Calculated properties

Pd3InSn2 [P6/mmm], P6/mmm atomic arrangement with 60% mixed pairs; r²SCAN-L; density of states within about 0.4 eV of the Fermi level 0.356 states/eV per atom
Sr2Au2PAs [P-6m2], uniaxial strain ε = +2.4% along [11-20]; DFT (PBEsol); energy relative to the unstrained cell 5.250 meV/atom; uniaxial stress, positive in tension 3.023 GPa